Simulation summary

formula & case & method & remark & normal stress under 18% tensile strain [GPa] \\
\hline
the Σ9 (221)[1-10] symmetric tilt grain boundary in fcc Cu & pulled along its normal at 0 K with the lateral lattice held, 40-site bicrystal 2.5 Å across at its narrowest with boundaries 12 Å apart, 450 eV cutoff, strain counted from the clean bicrystal's length, tension positive & r²SCAN & not fully relaxed; a rearranged structure's, as it has already given way in part & 9.3 \\